{"formula": "CaYPd6", "sg": "P-6m2", "case": "neutral Pd vacancy (site 2 of 2), 24-atom cell", "xc": "rVV10", "mean density of states in a window of roughly ±0.4 eV centred on E_F [states/eV per atom]": 0.665}
{"formula": "RbFeS2O8", "sg": "No. 147", "case": "fluorine dopant on an oxygen site (4-fold site), 1 out of 24", "xc": "PBEsol", "remark": "not the ground state", "total spin magnetic moment of the cell [Bohr magnetons]": 14, "largest atomic spin magnetic moment [Bohr magnetons]": 3.785}
{"formula": "Mg2RhGa", "sg": "No. 194", "case": "neutral interstitial rhodium, supercell of 32 atoms", "xc": "HSE06", "mean density of states in a window of roughly ±0.4 eV centred on E_F [states/eV per atom]": 0.346}
{"formula": "CaCoGa4", "sg": "Pmma", "case": "neutral Co vacancy, 24-atom cell", "xc": "SG4", "mean density of states in a window of roughly ±0.4 eV centred on E_F [states/eV per atom]": 0.337}
{"formula": "NaAgIn2Te4", "sg": "I-4", "case": "neutral Ag-on-In antisite (site 2 of 2), 32-atom cell, from the pure elements", "xc": "LDA", "remark": "doubtful: it includes the strain energy of another functional's geometry", "formation energy E_f [eV]": 2.00}
{"formula": "Eu2CN2Cl2", "sg": "C2/m", "case": "(100) surface, 9.4 Å film", "xc": "PET-OMat-S (machine-learned potential)", "γ_surf [J m-2]": 0.57}
{"formula": "ordered Cs1.5Rb0.5CaH4", "sg": "No. 38", "xc": "WC", "remark": "doubtful: it includes the strain energy of another functional's geometry", "heat of formation [eV per atom]": -0.36}
{"formula": "PtNi2Sn4", "sg": "No. 166", "case": "(10-11)-oriented surface, 10.7 Å slab", "xc": "r2SCAN", "mean density of states in a window of roughly ±0.2 eV centred on E_F [states/eV per atom]": 0.483}